First-principles data

Within RPBE ΔSCF on r²SCAN+rVV10 geometries, a Bi atom (bonded to 3 C) of gaseous triphenylbismuth (BiPh3) (free gas-phase molecule) (remark: its lab check passed, but lacked some of these elements; its calibration, in a metal, may not carry over) is found to have a core-level Bi 4f7/2 binding energy (from the vacuum level, calibrated to one measured line) of 163.06 eV.